DFT results

Crystal  Space group  Method  Bulk modulus K [GPa]
LiCuO2  P63/m  r²SCAN+U  40
trigonal PoTe2  P-3m1  r²SCAN+rVV10  24